DFT results

When MnFe7N2 (I4/mmm) is calculated with r2SCAN (remark: not the ground state), the frequency of the lowest Γ-point optical mode (negative values denote imaginary frequencies) is 44.62 cm⁻¹.

When HfV2Rh9 (P-3m1) (biaxial ε∥ = +0.8%, (0001) plane) is calculated with r2SCAN, the frequency of the lowest Γ-point optical mode (negative values denote imaginary frequencies) is 85.26 cm⁻¹.